Calculated properties

| Formula | Case | Functional | Remark | Interlayer E$_{bind}$ (per interface) [meV/Å²] | Electrostatic potential difference (vacuum above minus vacuum below) [mV] | out-of-plane 2D polarization (positive upward) [pC/m] |
|---|---|---|---|---|---|---|
| 3-monolayer-thick MoS$_{2}$ film stacked as AbA BaB AbA | sites labeled bottom to top, uppercase for anions and lowercase for cations | r²SCAN+rVV10 | not checked against measurements | 22.13 | 0.0 | 0.000 |